First-principles data

| compound | system | functional | interatomic distance R(Rh-C) for the bond cleaved during the reaction [Å] | Mayer bond order for the rhodium–carbon bond that undergoes cleavage in the reaction | interatomic distance R(H-Br) for the bond cleaved during the reaction [Å] | Mayer bond order for the hydrogen–bromine bond that undergoes cleavage in the reaction | Rh-Br internuclear distance for the bond formed in going from reactants to products [Å] | Mayer bond order of the new Rh–Br bond made by the reaction |
|---|---|---|---|---|---|---|---|---|
| the product complex of the gas-phase protolysis Rh(CH2CHCHCH2)Cp + HBr → Rh(CH2CHCHCH2)Br + CpH | singlet | ωB97X-D3(BJ) | 2.14 | 2.23 | 2.65 | 0.00 | 2.53 | 0.73 |